Cs2In3 (space group I4/mmm), holes; HSE06 with spin–orbit coupling; Seebeck coefficient at 600 K (doping 1e+18 per cm³) -146 μV/K; Seebeck coefficient at 600 K (doping 1e+19 per cm³) -52 μV/K; Seebeck coefficient at 600 K (doping 1e+20 per cm³) 153 μV/K; Seebeck coefficient at 600 K (doping 1e+21 per cm³) 52 μV/K
orthorhombic Ba$_2$SrO$_3$ (space group Fddd), electrons as charge carriers; HSE06 with spin–orbit coupling; Seebeck coefficient at 600 K (doping 1e+18 per cm³) -605 μV/K; Seebeck coefficient at 600 K (doping 1e+19 per cm³) -407 μV/K; Seebeck coefficient at 600 K (doping 1e+20 per cm³) -216 μV/K; Seebeck coefficient at 600 K (doping 1e+21 per cm³) -62 μV/K